Calculated properties

Al1 Hf1 S1 [P4/nmm], on the lattice of HfGaS / PBEsol / ρ0λ along c: 55.26 10⁻¹⁶ Ω m²